fergusonite gadolinium niobate(010) slab, film thickness 16.5 Å by HISS => CBM depth below vacuum 3.2 eV